{"formula": "Ba2Se2S", "sg": "I41md", "xc": "r²SCAN+rVV10", "net magnetization [μ_B/atom]": 0.0}